DFT results

single In atom adsorbed on Rh(110) by GGA-PBEsol => adatom–Rh bond length (shortest) at the most stable site 2.72 Å, height h at the preferred adsorption site, above the top atom of the clean surface 1.48 Å, Bader charge at the preferred adsorption site 0.43 e, adatom spin moment magnitude (Hirshfeld) at the preferred adsorption site 0.00 Bohr magnetons